DFT results

| formula | space group | system | method | remark | result |
|---|---|---|---|---|---|
| Hf0.25Zr0.75O2 (Pca2₁) doped with Ce at 3.12% of the cation sublattice | - | zero stress, single Zr24Hf7CeO64 SQS cell, homogeneous polarization switching with polar and spacer layers interchanged | r2SCAN+rVV10 | not checked against measurements; another path to the same state is lower | ferroelectric switching energy barrier 99.7 meV per formula unit |
| Ru(0001) with 1 ML of H in fcc sites | - | O atom (bonded to 3 Ru of the surface; accepting an H bond from O) of reacted O3 (split into H2O2 (with H2 from the slab, on Ru) and O (on Ru)), θ = 0.99 nm⁻² | r2SCAN+rVV10 | other products may be lower | shortest O(adsorbate)–Ru(surface) bond length 2.03 Å; distance from O to the farthest surface Ru atom bonded to it 2.05 Å; H···A hydrogen-bond length (accepted from O) 1.70 Å; height relative to the topmost heavy atom of the surface before adsorption 1.4 Å |
| a free-standing (111) film of 5 cation layers cut from polar orthorhombic (Pca21) HfO2 | - | polar axis c, with 2 × (O replaced by NH) on each face per 45 Å² cell | r2SCAN+rVV10 | not checked against measurements | mean bond length of N bound to 4 cations (inside the film) 2.12 Å; mean Bader charge of N bound to 4 cations (inside the film) -1.68 e |
| gas-phase DEA reaction CHFI2 + e⁻ → CHI2⁻ + F | - | - | r2SCAN-D4//ωB97X-D3(BJ) | not checked against measurements | 0 K thermochemical limit for the reaction 2.52 eV |
| gas-phase dissociative ionization e⁻ + Ir(thd)(CO)2 → Ir(thd)(CO) + CO⁺ + 2 e⁻ | - | thd: 2,2,6,6-tetramethyl-3,5-heptanedionato | r2SCAN-D4//ωB97X-D3(BJ) | not checked against measurements | 0 K thermochemical limit for the reaction 17.05 eV |
| F at the coincidence interface of Ir(111) with bcc Ta(110) | - | most stable site, one solute atom per 0.77 nm², matched at 6:5 surface cells, rotated by 19.5°, Ta strained by 0.8% and -1.3% | r²SCAN | an idealized interface, with no sites tried inside the Ta | r_min(F–Ta) measured from the solute 2.06 Å; Bader charge of the fluorine solute -0.87 e; Voronoi volume V_V of solute F 12.1 Å3 |
| amorphous Ga-Zn oxide (Ga:Zn = 5:1) | - | O atom (bonded to 3 Ga; 3.35 Å from the defect) at an O vacancy (charge +2; the missing O was bonded to 1 Ga and 2 Zn; nearest metals Ga at 2.3 Å, Zn at 2.9 Å, Ga at 2.9 Å, Zn at 2.9 Å and Ga at 3.3 Å) | r²SCAN | not checked against measurements; a learned potential made the glass; without the cell's charged background, about 0.2 eV higher per unit of positive charge; with the core hole its sign may differ | O 1s BE shift (initial state only) vs. mean O BE of the defect-free film -0.34 eV; initial-state oxygen 1s core-electron binding energy minus that of the same atom without the defect 0.13 eV |
| Tl at the Σ9 (221)[1-10] symmetric tilt grain boundary in fcc Au | - | one solute atom per 0.77 nm² | GGA-PBEsol | only its sign in r2SCAN was checked against measurements | change in Griffith work of interfacial separation per solute atom (Rice-Wang, negative if embrittling), solute at the energetically preferred site on either fracture surface -0.86 eV |
| SiCl2OCH(CH3)2 adsorbed on the TiSi2 (131) facet terminated by silicon and titanium (C54 structure, a axis shortest, c axis longest) | - | - | r2SCAN+rVV10//rev-vdW-DF2 | the same calculation in rev-vdW-DF2 missed its lab check; some starts fell apart, so it may be short-lived | formation energy, gas references CH4, H2O, SiH4, HCl and H2 -2.65 eV |
| the aqueous conversion of [Co(C2O4)(H2O)4] (octahedral, quartet, ligand bound by 2 carboxyl O) to [Co(C2O4)(H2O)3] (trigonal bipyramidal, quartet, ligand bound by 2 carboxyl O) | - | balanced by liquid water; ligand, in any protonation state: oxalate | LC-ωPBE-D3(BJ)/SMD//B3LYP-D4 with no outer waters | not checked against measurements | ΔG° at 25 °C 17.6 kJ mol⁻¹ |
| gas-phase dissociation InMeF2⁻ → InMeF + F⁻ | - | - | ωB97M-V//ωB97X-D3(BJ) | not checked against measurements | dissociation energy D_0 2.84 eV |
| CCHC(C)O adsorbed on Mo(321) | - | - | rev-vdW-DF2 | - | shortest C–Mo bond length between adsorbate and surface 2.04 Å; shortest O–Mo bond length between adsorbate and surface 2.14 Å; d_max(C-C) within the adsorbate 1.48 Å; internal C-H bond length of the adsorbate 1.10 Å; internal C-O bond length of the adsorbate 1.39 Å |
| the gas-phase reaction Mo(O)HCl2 → MoOCl + HCl | - | - | transition-state theory on CCSD(T)//PBE0-D3(BJ) | not checked against measurements; a large T1 diagnostic; the program warned about an electronic state; the products need a change of spin | log10[k∞(200 °C)/s⁻¹] -13.0; log10[k∞(300 °C)/s⁻¹] -8.3; log10[k∞(400 °C)/s⁻¹] -5.0 |
| the reaction CH3CH2CH3* → CH3CH2CH2* + H* on Al/Ir-terminated IrAl(110) | - | - | harmonic transition-state theory on RPBE//rev-vdW-DF2 | - | log10 k_b (s⁻¹ per site, unit coverages) at 300 °C 7.9; log10 of the probability of reaction per surface impingement from the gas at 300 °C -11.4 |
| 2H-phase WSe2 (P63/mmc) with 4.17% Ta-for-W substitution (dopant concentration 6.7×10²⁰ cm⁻³) | - | ordered uncharged dopants in a bulk layered crystal, r2SCAN+rVV10-optimized lattice of the undoped material, spin-orbit effects ignored | LAK on r2SCAN+rVV10 geometries | the same calculation in HSE06 missed its lab check | optical effective mass along c of the undoped host in the rigid-band approximation at the same hole concentration 1.14 m_0; conductivity effective mass perpendicular to c for the undoped host with rigid bands at the same hole concentration 0.730 m_0 |
| amorphous MoO3 with an OH density of 4.1 nm⁻², as a model of native Mo oxide | - | reaction MoCl5 → MoCl4* + Cl* at a full inhibitor layer of 3-hexyne (bound by hexyne + H* → C6H11*; 2.7 per nm²), less one molecule per cell,, 1.46 nm² periodic slab model | optB88-vdW//r2SCAN+rVV10 | not checked against measurements; one patch of a glass that a learned potential made; the top may be a constrained point on the way into the layer | apparent activation energy relative to the separated reactants -0.73 eV; barrier height measured from the adsorbed state 0.32 eV; ΔE_TS, inhibited minus uninhibited surface, each at its best site 0.15 eV |
| zinc blende GeSi | - | Nb replacing Si (Nb(Si)), ordered model, q = -1, spin moment 2 μ_B, without phonon-carrier scattering, n_def = 1×10²⁰ cm⁻³ | PBEsol (partly with r2SCAN force constants) + T-matrix and Boltzmann transport | the same calculation in r2SCAN missed its lab check on dopants that give free carriers; leaves out scattering by the defect's spin or reorientation; from a small supercell, whose images affect the defect strongly; the real, disordered material conducts heat much less well | κ_L (300 K, boundary MFP 20 nm) 6.68 W m-1 K-1; κ_L (300 K, boundary MFP 100 nm) 12.5 W m-1 K-1; κ_L (300 K, boundary MFP 1000 nm) 20.4 W m-1 K-1 |
| theta-Al2O3 | C2/m | N on O's site, charge +2, spin 1/2, on the O site with 3 Al at a mean 1.83 Å, about C1 symmetry, nucleus: O with 3 Al at 1.73 to 1.87 Å, 2.7 Å from the atom with the most spin | r2SCAN on HSE06 geometries | in a test radical the isotropic part was over 25% off the all-electron value | isotropic hyperfine parameter a for ¹⁷O -8.16 MHz; anisotropic ¹⁷O hyperfine coupling constant b (A∥ = a + 2b) -4.86 MHz |
| wurtzite GaN with Ca on 16.7% of the cation sites and Nb on 8.33% of the cation sites | - | stress-free, one quasi-random Ga36Ca8Nb4N48 cell | r2SCAN+rVV10 | not checked against measurements | basal-plane static dielectric constant at fixed strain 11.37; static k value along c at fixed strain 12.83 |
| amorphous InGaZnO4 cooled from the melt at 3 K/ps | - | Zn atom (bonded to 4 O; 3.95 Å from the defect) at an O vacancy (charge 0; the missing O was bonded to 2 In, 1 Ga and 1 Zn; nearest metals Zn at 1.5 Å, In at 1.9 Å, Ga at 2.1 Å, In at 3.0 Å and Ga at 3.6 Å) | r²SCAN | not checked against measurements; a learned potential made the glass; includes a lasting rearrangement of the glass; with the core hole its sign may differ | Zn 1s BE shift (initial state only) vs. mean Zn BE of the defect-free film 0.53 eV; initial-state zinc 1s core-electron binding energy minus that of the same atom without the defect 0.27 eV |
| nitrided SiO2 on Si(001) | - | Si dangling bond (backed by three Si, a model of the Pb1 centre) with added H near the interface, 0.6 Å into the Si from interface 2 | HISS | one site in one model; a lower structure may be missing; the same calculation in HSE06 missed its lab check | energy released on binding a free H atom, with the defect in charge state 0 both before and after 3.56 eV; dissociation energy to release a free H atom with the Fermi level at the VBM of Si (positive if bound) 3.56 eV; binding energy E_b with respect to a free H atom (E_F at Si mid-gap, E_b > 0 if bound) 3.56 eV; energy gained on binding a free hydrogen atom when the Fermi level lies at the conduction band minimum of silicon 3.39 eV |
| reaction CH2FCHF(g) → C2H3F(g) + F(g) | - | parent molecule: 1,2-difluoroethyl radical | r2SCAN-D4//ωB97X-D3(BJ) | not checked against measurements | dissociation energy at 0 K 2.18 eV |
| α-cristobalite SiO2(101) with 4.9 single silanols per nm² | - | etch step (*NH)(*O)2SiF + H(g) → (*O)2SiHF + *NH• (H• breaking the Si-N back bond, from the Si side; NH in place of one of the site's O neighbours), 1.63 nm² cell | ωB97M-V//r2SCAN+rVV10 | r2SCAN+rVV10 missed its lab check on barriers; semilocal DFT tends to lower or remove radicals' barriers; the product is barely a minimum; the saddle may be that of another motion | reverse reaction barrier 0.00 eV |
| monoclinic HfO2, space group P21/c, doped with chromium (6.25% of cation sites) and containing 1.56% compensating oxygen vacancies | - | zero stress, one Hf30Cr2O63 special quasirandom structure (SQS) | GGA-PBEsol | - | average clamped static dielectric constant 18.4; minimum principal value of the static relative permittivity tensor at fixed strain 15.3; median principal value of the static relative permittivity tensor, constant strain 18.6; maximum principal static dielectric constant, strain-clamped 21.2 |
| bare Co(0001) surface | - | reaction aniline → NHPh* + H* (dissociative adsorption), 0.84 nm² simulation cell | r2SCAN+rVV10 | this method missed its lab check on barriers | ΔE‡ (from the adsorbed state) 0.90 eV; TS energy vs. separated reactants -1.19 eV; E_a,rev 0.51 eV; energetic span δE, max(E_j − E_i) with state j after state i 0.90 eV |
| PSG with a 1:8 P:Si atomic ratio (modeled as Si32P4O74) | - | one CO molecule, at rest in the lowest-energy site of one cell, centered 2.76 Å from the nearest atom of the pristine glass, shortest contact C–O 2.68 Å | r2SCAN+rVV10 | the glass is a bond-switching model | net Bader charge on the molecule -0.01 e; intramolecular bond length 1.137 Å; maximum atomic displacement of the glass 0.12 Å; glass strain energy 0.02 eV |
| O-site F dopant in a-Ga2O3 | - | charge -1, as a fluoride ion, with two electrons trapped near it, with F bonded to Ga at 1.94 Å, Ga at 2.06 Å | r²SCAN | a learned potential made the glass | ω_max of the defect (harmonic, host fixed) 435 cm^-1; QTAIM charge of that F atom -0.82 e |
| CH3CH2CH3 adsorbed on the Co/Si-terminated CoSi(100) surface | - | - | r2SCAN+rVV10//rev-vdW-DF2 | the same calculation in rev-vdW-DF2 missed its lab check on binding energies; the slab's lower magnetic state isn't used | harmonic free energy of adsorption at 10 Pa and 200 °C 0.53 eV; harmonic free energy of adsorption at 10 Pa and 300 °C 0.75 eV; harmonic free energy of adsorption at 10 Pa and 400 °C 0.96 eV |
| bare Cu(111) surface | - | trichloro(propyl)silane adsorbed, 0.88 nm² periodic slab model | transition-state theory on r2SCAN+rVV10 | - | Arrhenius activation energy of molecular desorption at 250 °C 0.67 eV; log₁₀ of the Arrhenius prefactor for desorption of the intact molecule, in s⁻¹, at 250 °C 17.1; log10 of the rate constant for non-dissociative desorption in s⁻¹ at 150 °C 9.1; log10 of the rate constant for non-dissociative desorption in s⁻¹ at 250 °C 10.7; log10 of the rate constant for non-dissociative desorption in s⁻¹ at 350 °C 11.7; log10 of the rate constant for non-dissociative desorption in s⁻¹ at 450 °C 12.4 |
| h-BN-like GaN with 16.7% Sc substitution on the cation sublattice, layers constrained to be planar | - | wz (0001) in-plane lattice, ε_∥ = +3%, 1 SQS, Ga40Sc8N48 | GGA-PBEsol | not checked against measurements | cell length a 3.335 Å; c lattice parameter 4.703 Å |
| layered hexagonal (held flat) AlN with Ca on 12.5% of the cation sites and Hf on 12.5% of the cation sites | - | stress-free, one quasi-random Al36Ca6Hf6N48 cell | r2SCAN+rVV10 | not checked against measurements | ΔE relative to wurtzite 164.3 meV per formula unit |
| formation of the SbFCl⁺/F⁻ ion pair in electron collisions with free SbF2Cl molecules | - | - | PBE0-D3(BJ)//ωB97X-D3(BJ) | not checked against measurements | 0 K thermochemical limit for the reaction 9.92 eV |